Calculated properties

Compound & Space group & Functional & Plasma frequency [eV] & Square root of the mean-square Fermi velocity [×10⁵ m/s] & ρ$_{0λ}$ product [×10⁻¹⁶ Ω m²] & Lowest plasma frequency ω$_p$ [eV] & ħω_p (max) [eV] & Resistivity × MFP along the best axis [×10⁻¹⁶ Ω m²] \\
\hline
SrCd2Ge2 & I4/mmm & r²SCAN & 3.83 & 5.63 & 21.3 & 3.62 & 4.23 & 15.2 \\
Ba$_8$Rh$_3$RuO$_{16}$ & I4/mmm, No. 139 & r²SCAN & 1.73 & 2.57 & 48.8 & 0.25 & 2.12 & 33.1 \\
tetragonal Rb2UTe4 & I4/mmm, tetragonal & r2SCAN+rVV10 & 0.54 & 1.46 & 354 & 0.21 & 0.65 & 250 \\
ScMnRu & Imma, No. 74 & r²SCAN & 3.67 & 3.40 & 13.7 & 2.96 & 4.41 & 9.57 \\
Y2Zn7Ga & P-4m2 & r²SCAN & 5.75 & 7.31 & 11.5 & 5.14 & 6.03 & 10.4 \\
Nb$_2$Ru$_5$SiB$_2$ & P4/mbm, No. 127 & r²SCAN & 3.44 & 4.28 & 18.8 & 1.76 & 5.41 & 8.07 \\
CoGa$_3$ & Cmcm, No. 63 & r²SCAN & 2.62 & 4.43 & 34.7 & 2.07 & 2.90 & 28.4 \\
Ti$_3$SiC & Cmcm, No. 63 & r²SCAN & 3.85 & 3.51 & 12.4 & 2.60 & 5.31 & 6.68 \\
TiPd$_2$Au & Pmmn, No. 59 & r²SCAN & 4.05 & 4.42 & 14.1 & 3.12 & 4.45 & 11.4 \\
Sr2Ir2ZnGa & Ibam & r²SCAN & 3.25 & 6.85 & 34.4 & 1.42 & 3.89 & 24.9 \\
Ba4Bi5As2 & P2/m & r2SCAN+rVV10 & 3.69 & 6.93 & 27.8 & 2.58 & 5.01 & 17.9 \\
Pd$_{15}$Sn$_4$Te & P4/mmm, No. 123 & r²SCAN & 2.61 & 4.26 & 32.4 & 1.94 & 2.89 & 26.8 \\